Within r2SCAN+rVV10 on rescaled rev-vdW-DF2 geometries, one substitutional tungsten atom on the titanium sublattice 4.6 Å beneath the Si/Ti-terminated (131) facet of TiSi₂ in the C54 structure (a < b < c setting) (remark: the same calculation in rev-vdW-DF2 missed its lab check on pure metals) is found to have a substitutional formation energy E_form (W supplied by solid tungsten, Ti removed to solid titanium) of 0.61 eV.
Within RPBE on rescaled rev-vdW-DF2 geometries, one iodine atom replacing a host atom in the outermost atomic plane of the stepped (10-15) face of ruthenium (I moves off-site on relaxation) (remark: the same calculation in rev-vdW-DF2 missed its lab check on pure metals) is found to have an E_sub (I from HI(g) − ½H₂(g), Ru to Ru(s)) of -1.43 eV and a ΔE_seg (this site minus the equivalent site at 3.9 Å depth) of -5.53 eV.
Within BEEF-vdW on rescaled rev-vdW-DF2 geometries, substitutional Al on one Si site 4.1 Å below the Si-terminated NbSi₂(10-12) surface (remark: the same calculation in rev-vdW-DF2 missed its lab check on pure metals) is found to have a substitutional formation energy E_form (Al supplied by solid aluminum, Si removed to solid silicon) of 0.35 eV.
N in place of one Si atom 4.5 Å below the Si-terminated hexagonal MoSi2(10-11) surface (N moves off-site on relaxation) was studied in r2SCAN+rVV10 on rescaled rev-vdW-DF2 geometries (remark: the same calculation in rev-vdW-DF2 missed its lab check on pure metals), where its ΔE_sub (N from NH₃(g) − 3/2 H₂(g), Si to Si(s)) equals 3.94 eV.
Within rev-vdW-DF2, Br substituting for one Si atom at a depth of 3.3 Å in Ni/Si-terminated NiSi(010) (shortest axis b, longest axis c) (remark: this method missed its lab check on pure metals) is found to have an E_sub (Br from HBr(g) − ½H₂(g), Si to Si(s)) of 3.04 eV and a ΔE_seg (this site minus the equivalent site at 5.0 Å depth) of -0.06 eV.
Within rev-vdW-DF2, nitrogen substituted for one silicon atom 2.6 Å beneath the silicon-terminated (011) surface of RhSi with the MnP-type structure (lattice constants ordered b < a < c, nitrogen displaced from the site upon relaxation) (remark: this method missed its lab check on pure metals; a whole plane shifted sideways, so it may depend on the slab's size) is found to have a ΔE_sub (N from NH₃(g) − 3/2 H₂(g), Si to Si(s)) of 4.40 eV and a ΔE_seg (this site minus the equivalent site at 4.2 Å depth) of -0.24 eV.
Within RPBE on rescaled rev-vdW-DF2 geometries, Ge in place of one Si atom 3.5 Å below the Ni-terminated δ-Ni2Si(100) surface (axes b < a < c) (remark: the same calculation in rev-vdW-DF2 missed its lab check on pure metals; the clean slab may be magnetic) is found to have a substitutional formation energy E_form (Ge supplied by solid germanium, Si removed to solid silicon) of 0.79 eV.
Within r2SCAN+rVV10 on rescaled rev-vdW-DF2 geometries, N in place of one Ta atom 3.3 Å below the N-terminated ε-TaN(10-11) surface (N moves off-site on relaxation) (remark: the same calculation in rev-vdW-DF2 missed its lab check on pure metals) is found to have a ΔE_sub (N from NH₃(g) − 3/2 H₂(g), Ta to Ta(s)) of 6.27 eV.
Within rev-vdW-DF2, Ga in place of one Ru atom 4.2 Å below the Al/Ru-terminated RuAl(110) surface (remark: this method missed its lab check on pure metals) is found to have a ΔE_sub (Ga from GaH₃(g) − 3/2 H₂(g), Ru to Ru(s)) of -0.91 eV.
substitutional Ni at the Ru site 0.2 Å below the Ru/Si-terminated (110) surface of CsCl-type RuSi was studied in rev-vdW-DF2 (remark: this method missed its lab check on pure metals), where its substitution energy relative to bulk Ru and ferromagnetic bulk Ni equals 0.27 eV and its ΔE_seg (this site minus the equivalent site at 4.2 Å depth) equals -0.73 eV.
Within BEEF-vdW on rescaled rev-vdW-DF2 geometries, Cu substituting for one Rh atom at a depth of 0.2 Å in Al/Rh-terminated RhAl(110) (remark: the same calculation in rev-vdW-DF2 missed its lab check on pure metals) is found to have a substitutional formation energy E_form (Cu supplied by solid copper, Rh removed to solid rhodium) of 1.18 eV and a ΔE_seg (this site minus the equivalent site at 4.3 Å depth) of -0.84 eV.
Within rev-vdW-DF2, a single indium solute atom on a substitutional site 4.0 Å below the (110) surface of rhodium (remark: this method missed its lab check on pure metals) is found to have a ΔE_sub (In from InH₃(g) − 3/2 H₂(g), Rh to Rh(s)) of -2.36 eV and a ΔE_seg (this site minus the equivalent site at 5.2 Å depth) of -0.09 eV.
Within rev-vdW-DF2, a single boron solute atom on a substitutional site 2.2 Å below the (110) surface of tungsten (B moves off-site on relaxation) (remark: this method missed its lab check on pure metals) is found to have a ΔE_sub (B from BH₃(g) − 3/2 H₂(g), W to W(s)) of 1.42 eV and a ΔE_seg (this site minus the equivalent site at 4.4 Å depth) of -0.05 eV.
C in place of one Co atom 4.0 Å below the ferromagnetic Co(0001) surface (C relaxes off the site) was studied in BEEF-vdW on rescaled rev-vdW-DF2 geometries (remark: the same calculation in rev-vdW-DF2 missed its lab check on pure metals), where its reaction energy for replacing one Co with C, consuming CH₄(g) and forming 2 H₂(g) and ferromagnetic Co(s) equals 3.72 eV.
Si_Cu in the outermost atomic layer of Cu(111) was studied in RPBE on rescaled rev-vdW-DF2 geometries (remark: the same calculation in rev-vdW-DF2 missed its lab check on pure metals), where its substitutional formation energy E_form (Si supplied by solid silicon, Cu removed to solid copper) equals -0.46 eV and its ΔE_seg (this site minus the equivalent site at 4.1 Å depth) equals -0.23 eV.
substitutional In on one Si site 1.9 Å below the Si-terminated PtSi(011) surface (shortest axis b, longest axis c) was studied in RPBE on rescaled rev-vdW-DF2 geometries (remark: the same calculation in rev-vdW-DF2 missed its lab check on pure metals), where its ΔE_sub (In from InH₃(g) − 3/2 H₂(g), Si to Si(s)) equals -0.77 eV and its ΔE_seg (this site minus the equivalent site at 5.1 Å depth) equals 0.22 eV.
As in place of one Al atom 4.7 Å below the Al-terminated θ-CuAl2(001) surface was studied in rev-vdW-DF2 (remark: this method missed its lab check on pure metals), where its ΔE_sub (As from AsH₃(g) − 3/2 H₂(g), Al to Al(s)) equals -0.29 eV.
Within rev-vdW-DF2, substitutional H on one Si site 4.5 Å below the Si-terminated CoSi₂(111) surface (H sits at the side of the vacancy, whose formation is included) (remark: this method missed its lab check on pure metals; the thin clean slab is slightly more stable with its upper planes slid) is found to have a substitution energy (H taken from gaseous ½ H2, Si returned to solid Si) of 2.09 eV and a ΔE_seg (this site minus the equivalent site at 6.1 Å depth) of -0.05 eV.
Within r2SCAN+rVV10 on rescaled rev-vdW-DF2 geometries, Ta in place of one Sc atom 2.6 Å below the Al/Sc-terminated Al3Sc(111) surface (remark: the same calculation in rev-vdW-DF2 missed its lab check on pure metals) is found to have a substitutional formation energy E_form (Ta supplied by solid tantalum, Sc removed to solid scandium) of 0.69 eV and a ΔE_seg (this site minus the equivalent site at 4.9 Å depth) of -0.18 eV.
Within rev-vdW-DF2, Ni in place of one Al atom 4.4 Å below the Al/Ir-terminated IrAl(110) surface (remark: this method missed its lab check on pure metals) is found to have a substitution energy relative to bulk Al and ferromagnetic bulk Ni of 2.32 eV.
Within BEEF-vdW on rescaled rev-vdW-DF2 geometries, substitutional Ge on one Al site 4.0 Å below the Al-terminated Al₃Ti(110) surface (remark: the same calculation in rev-vdW-DF2 missed its lab check on pure metals) is found to have a substitutional formation energy E_form (Ge supplied by solid germanium, Al removed to solid aluminum) of -0.10 eV.
Within PBEsol on r2SCAN geometries, substitutional Ag on the Ta site in amorphous Ta₇₅Si₂₅ (averaged over the different sites) (remark: not checked against measurements; a learned potential made the glass) is found to have a substitutional defect formation energy (bulk Ag and bulk Ta reservoirs) of 1.06 eV.
Within rev-vdW-DF2, Ag-substituted CoAl(110) (one Al replaced in the terminating Al/Co plane) (remark: this method missed its lab check on pure metals) is found to have a substitutional formation energy E_form (Ag supplied by solid silver, Al removed to solid aluminum) of 1.95 eV and a ΔE_seg (this site minus the equivalent site at 4.1 Å depth) of -0.94 eV.
Within BEEF-vdW on rescaled rev-vdW-DF2 geometries, N in place of one Si atom 3.0 Å below the Si-terminated NiSi2(111) surface (N relaxes off the site) (remark: the same calculation in rev-vdW-DF2 missed its lab check on pure metals) is found to have a ΔE_sub (N from NH₃(g) − 3/2 H₂(g), Si to Si(s)) of 2.91 eV and a ΔE_seg (this site minus the equivalent site at 4.6 Å depth) of -0.06 eV.
Hf in place of one Mo atom in the top plane of the stepped Mo(321) surface was studied in r2SCAN+rVV10 on rescaled rev-vdW-DF2 geometries (remark: the same calculation in rev-vdW-DF2 missed its lab check on pure metals), where its substitutional formation energy E_form (Hf supplied by solid hafnium, Mo removed to solid molybdenum) equals -0.97 eV and its ΔE_seg (this site minus the equivalent site at 4.0 Å depth) equals -0.51 eV.
Within RPBE on rescaled rev-vdW-DF2 geometries, Mg in place of one Al atom 4.2 Å below the Al/Ni-terminated NiAl(110) surface (remark: the same calculation in rev-vdW-DF2 missed its lab check on pure metals) is found to have a substitutional formation energy E_form (Mg supplied by solid magnesium, Al removed to solid aluminum) of 0.88 eV.
Within rev-vdW-DF2, I substituting for one Si atom at a depth of 0.6 Å in Co/Si-terminated CoSi(100) (I moves off-site on relaxation) (remark: this method missed its lab check on pure metals; the clean slab may be magnetic) is found to have an E_sub (I from HI(g) − ½H₂(g), Si to Si(s)) of 0.43 eV.
Ti in place of one Ir atom in the top plane of the Ir(100) surface was studied in RPBE on rescaled rev-vdW-DF2 geometries (remark: the same calculation in rev-vdW-DF2 missed its lab check on pure metals; the real surface reconstructs, unlike this one), where its substitutional formation energy E_form (Ti supplied by solid titanium, Ir removed to solid iridium) equals -2.14 eV and its ΔE_seg (this site minus the equivalent site at 3.8 Å depth) equals 0.18 eV.
substitutional Au on the Ti site in amorphous TiSi (averaged over the different sites) was studied in RPBE on r2SCAN geometries (remark: not checked against measurements; a learned potential made the glass), where its substitutional defect formation energy (bulk Au and bulk Ti reservoirs) equals 1.26 eV.
Within RPBE on rescaled rev-vdW-DF2 geometries, O substituting for one Ti atom at a depth of 1.1 Å in Si/Ti-terminated Ti₅Si₃(0001) (O moves off-site on relaxation) (remark: the same calculation in rev-vdW-DF2 missed its lab check on pure metals; a whole plane shifted sideways, so it may depend on the slab's size; metastable, as the impurity lies over 1 eV lower away from the site) is found to have a substitution energy of O for Ti (O referenced to gas-phase H₂O minus H₂, Ti to solid Ti) of 1.75 eV and a ΔE_seg (this site minus the equivalent site at 3.8 Å depth) of -1.24 eV.
O in place of one Si atom 1.5 Å below the Si-terminated IrSi(011) surface (axes b < a < c, O relaxes off the site) was studied in BEEF-vdW on rescaled rev-vdW-DF2 geometries (remark: the same calculation in rev-vdW-DF2 missed its lab check on pure metals; metastable, as the impurity lies lower away from the site), where its substitution energy of O for Si (O referenced to gas-phase H₂O minus H₂, Si to solid Si) equals 3.37 eV and its ΔE_seg (this site minus the equivalent site at 4.5 Å depth) equals -1.40 eV.
Within BEEF-vdW on rescaled rev-vdW-DF2 geometries, the ScSi(010) slab with one Cu atom substituted at the Si site 0.4 Å below its Sc-terminated surface (axes c < a < b) (remark: the same calculation in rev-vdW-DF2 missed its lab check on pure metals) is found to have a substitutional formation energy E_form (Cu supplied by solid copper, Si removed to solid silicon) of 1.05 eV.